First-principles data

O interstitial near the HfO2–Ge(001) interface, 0.5 Å into the Ge from interface 1, the upper (001) face of Ge against HfO2, bonded to 2 Ge at charge +2, bonded to 1 Ge + 1 Hf at charge -2; HSE06 (remark: one site in one model; one charge is only metastable; includes a wider rearrangement of the stack; not converged with the cell's size; this method missed its lab check); thermodynamic transition level ε(+1/0) relative to the valence band maximum of amorphous HfO2: 1.85 eV; conduction band minimum of amorphous HfO2 minus the (+1/0) charge transition level: 3.70 eV
HfZrO4 [Pc], vacancy of Hf, net spin 1 μB at charge -3 and 0 μB at charge -4; HISS (remark: one charge is never the lowest (negative U); this method missed its lab check); ε(3-/4-) − E_v: 2.34 eV; E_c − ε(3-/4-): 4.15 eV
the reaction CH3OH* → CH2OH* + H* on Ru(10-15) precovered with 1.2 dmbd per nm², 1.69 nm² cell, dmbd: 2,3-dimethylbutadiene; RPBE//rev-vdW-DF2 (remark: any barrier to entering the layer is left out); transition-state energy relative to the gas-phase reactant: 0.30 eV
hydroxylated m-ZrO2(-111) at a bridging OH coverage of 4.5 nm⁻², surface O atom (bonded to 3 Zr, and to Hf of the adsorbate; 0.8 Å below the adsorbate-free surface's top heavy atom) beside intact adsorbed Hf(NMe2)4, adsorption density 0.75 nm⁻²; r2SCAN on r2SCAN+rVV10 geometries (remark: a bond of the surface opens); O Bader charge (ground state): -1.36 e; final-state Bader charge of O, including the core-hole charge: -0.84 e
pristine (0001) facet of β-phase Si3N4, surface N atom (bonded to 3 Si, and to Ti of the adsorbate; 0.1 Å below the adsorbate-free surface's top heavy atom) beside intact adsorbed Ti(NMe2)4, adsorption density 0.67 nm⁻²; r2SCAN ΔSCF on r2SCAN+rVV10 geometries (remark: its lab check passed, but had no case like this; the surface is metastable, as it has a lower form; at best metastable, as a reacted form is lower); binding energy E_b of the nitrogen 1s level with respect to the vacuum level of the surface without adsorbates (calibrated to one measured line): 403.26 eV; N 1s relative binding energy (substrate line set to zero): 0.62 eV; initial-state contribution to the N 1s core-level shift relative to the substrate peak: 0.95 eV; core-hole screening contribution to the N 1s BE shift relative to the substrate signal: -0.33 eV
wurtzite gallium nitride, Li–Sn defect pair (LiGa–SnGa), charge 0, spin 1/2, about C1 symmetry, nucleus: N with 3 Ga at 1.94 to 1.95 Å and 1 Li at 2.34 Å, with the most spin; HSE06; ¹⁴N A-tensor eigenvalue of smallest magnitude: -8.17 MHz; ¹⁴N principal hyperfine coupling constant (middle by magnitude): -8.23 MHz; ¹⁴N HFC tensor principal value of greatest magnitude: 102 MHz; core-polarization contribution to the ¹⁴N isotropic hyperfine coupling constant: -37.1 MHz
amorphous Ga-Zn-O with Ga:Zn = 2:1, 96 O atoms, sample 5, generated by quenching, no defect introduced; r2SCAN (remark: such values missed their lab check; a learned potential made the glass); mean absolute C_Q(¹⁷O) (all sites): 4.62 MHz; ¹⁷O QCC C_Q (mean magnitude over the 76 oxygen atoms coordinated to 3 metal centers): 5.06 MHz; ¹⁷O QCC C_Q (mean magnitude over the 20 oxygen atoms coordinated to 4 metal centers): 2.94 MHz
Si [Fd-3m], W on Si's site at the 90° Shockley partial, Burgers vector 1/6⟨112⟩, line along ⟨110⟩, glide plane (111), core structure: glide set, with the single-period reconstruction, one defect per 15.4 Å of line; dielectric-dependent r2SCAN hybrid on r2SCAN geometries (remark: the same calculation in r2SCAN missed its lab check; the clean core has a lower form, which was corrected for); binding energy to the dislocation in charge state 0 (positive = attractive): 1.14 eV
added chlorine atom in amorphous Ru70Ta30, in one cell, at the highest saddle of the easiest endless path, with nearby atoms Ru 2.22, Ta 2.30, Ta 2.42, Ru 2.44, Ru 2.61, Ta 2.77, Ta 2.79 Å away, without zero-point energy; RPBE on rescaled r2SCAN geometries (remark: not checked against measurements; a most stable site has a host atom moved to another place, and a lower one may have been missed; for H in metallic glasses such barriers are mostly above the measured ones; a learned potential made the glass); energy barrier to diffusion E_diff: 1.59 eV
Ti replacing Co at the Σ5 (310) symmetric tilt boundary about [001] in fluorite-structured CoSi2, solute coverage of one atom per 0.89 nm²; RPBE (remark: not checked against measurements; a lower, rearranged form isn't counted; the solute relaxes over 1 Å off that site); segregation energy from its most stable form, off the lattice sites beside an empty Co site, in bulk CoSi2 (negative if bound) (most stable site): -1.77 eV
rutile titanium dioxide, Ni replacing Ti (NiTi), charge -2, spin 1, about D2h symmetry, nucleus: Ti with 6 O at 1.87 to 2.01 Å, 2.9 Å from the atom with the most spin, mean of 2 alike; HSE06 (remark: not checked against measurements); ⁴⁷Ti QCC: 20.9 MHz; asymmetry parameter η: 0.20
bilayer of a-Al2O3 on top of a-SiO2, Al atom (bonded to 2 H at 1.75 to 1.87 Å and 4 O at 1.84 to 1.91 Å; bonded to the added H; 0.3 Å into the amorphous Al2O3 from the interface) at an O vacancy with added 2 H (charge 0; 1.3 Å into the amorphous Al2O3 from the interface) in a stack; r2SCAN ΔSCF on HSE06 geometries (remark: atoms' shifts narrowly missed their lab check; one small model of the interface; the frozen core made Al's shifts 12% off in test molecules); change in the same atom's Al 2p binding energy on introducing the defect: -0.01 eV
the aqueous cleavage of the Ge-Ge bond of Ge(OGeH3)3-GeH3 (a cluster model of germanium under its native oxide) by F⁻, 3 further explicit waters, etchant at 1 mol/L, associative path; r2SCAN-D4/SMD//B3LYP-D4 (remark: this method missed its lab check; the change with temperature is unreliable; rough, as its top isn't a saddle; ωB97M-V's barriers for Ge and SiGe are far above those from measured etch rates); log10 of the Eyring rate constant per bond (s⁻¹) at 80 °C and 1 M etchant: -8.5
As2Se3 with an amorphous structure, reaction Se-Se + HF → Se-F + H-Se of one molecule with one Se-Se bond, representative site, Se–Se bond 2.33 Å, attacked Se bound to 1 Se and 1 As, leaving Se bound to 1 Se and 1 As at 103° to the bond; r2SCAN on r2SCAN+rVV10 geometries (remark: barely checked against measurements; a learned potential made the glass; probably about 0.2 eV too low, to judge by coupled cluster on molecules; the highest of 2 saddles); relative TS energy ΔE_TS (w.r.t. the gas-phase reactant and guest-free glass): 1.98 eV; energy barrier relative to the most stable pre-reaction complex at the bond: 2.35 eV
amorphous In-Zn oxide (In:Zn = 5:1), In atom (neighbours O at 2.04, 2.11, 2.23 and 2.25 Å; H at 1.89 Å; nearest metal In at 3.08 Å; 1.89 Å from the defect) at interstitial H (charge -1; as H on metal; nearest metals In at 1.9 Å, In at 2.0 Å, In at 2.9 Å, Zn at 3.1 Å and Zn at 3.4 Å); r2SCAN ΔSCF (remark: not checked against measurements; a learned potential made the glass; usually not the lowest form at this charge; without the cell's charged background, about 0.2 eV higher per unit of positive charge); core-electron binding energy shift ΔCEBE of In 3d from the In mean in the defect-free film: 0.13 eV
diamond (carbon), Si–vacancy pair (SiC–VC), overall spin moment 1 μB when the defect charge is +1, 2 μB when it is 0; HSE06; offset ΔQ of the potential energy curve minima for charge states +1 and 0: 0.47 amu^½ Å; ΔR_max between charge states +1 and 0: 0.08 Å